Calculated properties

crystal; symmetry; case; functional; remark; result
monoclinic hafnia; P2_1/c; Lu_Hf-Lu_Hf pair, net spin 0 μB at charge 0 and 1 μB at charge -1, in a metastable form at charge -1; HISS; "one charge is never the lowest (negative U); the carrier changes its orbital on the way; one vibration describes it poorly; from an extrapolated curve; such barriers missed their lab check, and real ones can be far lower"; "ΔE_b for electron capture, q = 0 (classical, from potential energy curves along the configuration coordinate) 0.03 eV; Marcus barrier for electron capture in charge state 0 0.01 eV"
monoclinic zirconium dioxide; -; Se_O defect, on the O site with 4 Zr neighbours at a mean 2.21 Å, net spin 0 μB at charge +6 and 1 μB at charge +5, in a metastable form at charge +6; DFT-r2SCAN; "it has rearranged away from the named sites; one charge is never the lowest (negative U); an unsure charge correction; the carrier changes its orbital on the way; one vibration describes it poorly; the host also self-traps holes; such barriers missed their lab check, and real ones can be far lower"; E_b,p (classical, CC diagram, q = +5 before capture) 0.67 eV